Sc₂TiO₅ (Cmc2₁, orthorhombic), Ca_{Sc} center (site 1 of 2), site fraction 1/12; PBEsol; substitution energy E_sub: 4.28 eV
Mo₅Ge₃C (P6₃/mcm, hexagonal), Pb_{Mo} center (8-fold site), site fraction 1/20; r²SCAN+rVV10+SOC (remark: doubtful: it includes the strain energy of another functional's geometry); substitution energy E_sub: 4.00 eV
H2CuSeO5 (P-1), P substituting for O (site 5 of 5), 1 in 20; PBEsol; substitution energy E_sub: 3.41 eV
GaAl₆P₄As₃ (Imm2, orthorhombic), Ge_{P} center (site 2 of 2), site fraction 1/8; LDA (remark: doubtful: it includes the strain energy of another functional's geometry); substitution energy E_sub: 2.19 eV
Bi₄As₂Se₃ (P-3m1, trigonal), Si_{As} center, site fraction 1/8; r²SCAN+D3(BJ) (remark: doubtful); substitution energy E_sub: 1.53 eV
ZrTiSe₄ (P2/m, monoclinic), Ce_{Zr} center, site fraction 1/4; r²SCAN+D3(BJ); substitution energy E_sub: -0.08 eV
Mg₃Cd₄S₆Se (Cm, monoclinic), Bi_{S} center (site 2 of 6), site fraction 1/12; r²SCAN; substitution energy E_sub: 4.10 eV
YAsTe (Pnma, orthorhombic), Sb_{Te} center, site fraction 1/8; LDA (remark: doubtful); substitution energy E_sub: 1.34 eV
ZrWMo2S8 (P-6m2), Re substituting for Mo, 1 in 6; rVV10; substitution energy E_sub: 1.55 eV
Cd₃ZnSe₂Te₂ (Pm, monoclinic), I_{Se} center (next to 3 Cd and 1 Zn), site fraction 1/8; LDA (remark: doubtful: it includes the strain energy of another functional's geometry); substitution energy E_sub: 0.81 eV
trirutile NiTa₂O₆, Ge_{Ni} center, site fraction 1/4; HSE06 (remark: doubtful: it includes the strain energy of another functional's geometry); substitution energy E_sub: 2.36 eV
LT-TiPtGe, Na_{Ti} center, site fraction 1/8; LDA (remark: doubtful: it includes the strain energy of another functional's geometry); substitution energy E_sub: 3.27 eV
FeAl (Pm-3m), Ga substituting for Fe, 1 in 16; r²SCAN (remark: doubtful: the cells may be in different spin or electronic states, so their differences needn't come from the stated change); substitution energy E_sub: -1.02 eV
La₂Rh₄NiAs₃ (C222, orthorhombic), Ru_{Rh} center (site 2 of 3), site fraction 1/12; PBEsol (remark: doubtful: it relaxed to a cell whose proportions differ from the given one's by over 8%); substitution energy E_sub: 0.35 eV
PbSnO3 (R-3), Al substituting for Sn, 1 in 8; HSE06 (remark: doubtful: it includes the strain energy of another functional's geometry); substitution energy E_sub: -0.91 eV
Cu₆GaO₈ (I4/mmm, tetragonal), Co_{Cu} center, site fraction 1/12; r²SCAN (remark: doubtful: the cells may be in different spin or electronic states, so their differences needn't come from the stated change); substitution energy E_sub: -1.49 eV